Formula & Space group & System & Theory & Remark & Bulk modulus [GPa] \\
\hline
Al$_2$Ni$_4$ScTi & P-6m2, #187 & - & SevenNet-l3i5 (machine-learned potential) & - & 152 \\
LiTe$_2$V & P-3m1, #164 & - & SevenNet-l3i5 (machine-learned potential) & - & 33 \\
Au$_3$Ca$_2$Ga & R-3m, #166 & on the lattice of Ca2Pd3Ga & SevenNet-l3i5 (machine-learned potential) & - & 107 \\
La$_4$P$_2$SbTe & P2/m, #10 & on the lattice of La4SbP2Se & DFT (PBEsol) & - & 82 \\
Cd$_2$FeRh$_4$Zn & P4/mmm, #123 & - & MACE-MPA-0 (machine-learned potential) & not the ground state & 151 \\
TiTa3C2 & C2/m & - & PET-MAD-S 1.6 (machine-learned potential) & - & 220 \\
delafossite silver aluminum oxide & R-3m, #166 & - & SevenNet-0 (machine-learned potential) & - & 148 \\
CoPtCu6 & P-6m2 & - & r2SCAN meta-GGA & - & 174 \\
CCl$_6$SSr$_6$ & P4/mmm, #123 & - & r2SCAN meta-GGA & - & 37 \\
Ga$_3$InPSb$_3$ & P3m1, #156 & - & SevenNet-0 (machine-learned potential) & - & 40 \\
BrPPbSr & R3m, #160 & on the lattice of BaSrPBr & DFT (PBEsol) & - & 14 \\
ordered CdSe$_{0.125}$Te$_{0.875}$ & Pmm2, #25 & on the lattice of Hg8SeTe7 & r2SCAN meta-GGA & - & 40 \\
L10 MnNi & P4/mmm, #123 & on the lattice of RuMn & DFT (PBEsol) & - & 97 \\
AgCsNa$_2$O$_2$ & I4/mmm, #139 & - & DFT (PBEsol) & - & 39 \\
MoRhTi$_2$ & Pm-3m, #221 & - & MACE-MPA-0 (machine-learned potential) & - & 182 \\
Hf$_3$P$_4$Ta & P3m1, #156 & - & PET-OMAD-S (machine-learned potential) & - & 160 \\
Ni7Sb & Fm-3m & - & DFT (PBEsol) & - & 207 \\
cubic BaCaY$_4$O$_8$ (barium calcium yttrium oxide) & F-43m & - & MACE-MPA-0 (machine-learned potential) & - & 107 \\
thallous sulfide & P-3m1, #164 & - & DFT (PBEsol) & doubtful: it relaxed to a cell whose proportions differ from the given one's by over 8% & 20 \\
Gd4BiSbN4 & P4/mmm & - & DFT (PBEsol) & - & 45 \\
Sr2Pt6Si & C2/m & - & DFT (PBEsol) & - & 151 \\
AlGa$_3$In$_4$Sb$_8$ & P-4m2, #115 & - & PET-OMat-S (machine-learned potential) & - & 40 \\
CsRbLi4As2 & Pmm2 & - & SG4 & - & 20 \\
MgS$_2$Ti$_6$ & P-62m, #189 & - & PET-OMat-S (machine-learned potential) & - & 117 \\
Ge3Si3N8 & R3 & - & PET-OMat-S (machine-learned potential) & - & 217 \\
CoGaHf$_4$ & P4/mcc, #124 & - & SevenNet-0 (machine-learned potential) & - & 120 \\
MoNbSe$_8$W$_2$ & P3m1, #156 & - & rVV10 & - & 50 \\
Hf$_2$Se$_3$ & C2/m, #12 & - & SevenNet-0 (machine-learned potential) & - & 63 \\
Ir$_2$RuTi & P4/mmm, #123 & - & MACE-MPA-0 (machine-learned potential) & - & 285 \\
ordered In$_{0.5}$Ga$_{0.5}$Bi & Ama2, #40 & - & MACE-MPA-0 (machine-learned potential) & - & 34 \\
EuFe$_5$ & P6/mmm, #191 & - & PET-OMat-S (machine-learned potential) & - & 93 \\
IrAlO4 & I41md & - & MACE-MPA-0 (machine-learned potential) & - & 185 \\